Simulation summary

## monoclinic C₅FeSe₅ (space group C2/c)
rVV10 results
hole eff. mass (directional harmonic avg.): 1.116 mₑ

## tetragonal CuPt₅ (space group P4/mmm)
LDA results
mean density of states in a window of roughly ±0.2 eV centred on EF: 1.578 states/eV per atom

## monoclinic AuCuK₂Se₂ (space group C2/m)
HSE06 results
lattice parameter along the a axis: 15.01 angstrom
lattice parameter b: 4.911 angstrom
c-axis length: 5.282 angstrom
mass density: 4.235 g/cm^3
nearest-neighbor distance averaged over all atoms: 2.661 angstrom
∠(a, c) of the conventional cell: 90.74 °

## hexagonal As₂NiZr₂ (space group P6₃/mmc)
HSE06 results
atomic volume: 17.3 A^3/atom

## monoclinic Br₂NbSe (space group C2)
HSE06+D3 results
calculated band gap: 1.71 eV

## cubic AuInPdZr (space group F4̄3m), -1% (111) biaxial strain
vdW-DF-C09 results
mean density of states in a window of roughly ±0.2 eV centred on EF: 0.436 states/eV per atom
mean Fermi speed: 5.800 10⁵ m/s

## monoclinic CaGaPd (space group P2₁/c)
N12 results
calculated band gap: 0.00 eV

## orthorhombic GePd₂SiTa₂ (space group Pmc2₁)
r²SCAN results
compression modulus: 206 GPa

## gamma-O₂Se, -2% (001) biaxial strain
r2SCAN+D3(BJ) results
remark: doubtful
effective mass of electrons: 1.63 mₑ

## cubic FeIr₂Mg (space group Fm3̄m)
PET-OMat-S (machine-learned potential) results
longitudinal sound velocity vl (polycrystalline): 4.942 km s⁻¹
speed of sound (shear waves, polycrystal): 2.657 km s⁻¹
Debye temperature from elastic wave velocities: 364.6 K

## cubic Ba₂NiPtS₆ (space group Fm3̄m), under an applied pressure of 1 GPa
GGA-PBEsol results
mean density of states in a window of roughly ±0.2 eV centred on EF: 1.081 states/eV per atom

## hexagonal CuNiP₂Sr₂ (space group P6̄m2)
HSE06 results
heat of formation: -0.90 eV/atom

## cubic Se₂Te (space group Pa3̄)
r2SCAN+D3(BJ) results
atomic volume: 26.7 A^3/atom

## cubic CoF₆Na₂ (space group Fm3̄m)
HSE06 results
maximum atom-resolved spin moment: 0.989 μ_B

## Co5Ni3Pt2 (space group Amm2), +4.5% shear strain between [010] and [001]
HSEsol results
mean density of states in a window of roughly ±0.2 eV centred on EF: 0.293 states/eV per atom
spin polarization near the Fermi level: -27.78 %
maximum atom-resolved spin moment: 2.254 μ_B

## monoclinic Br₄Cl₂RuTl₂ (space group C2/m)
SOGGA results
atomic volume: 26.4 A^3/atom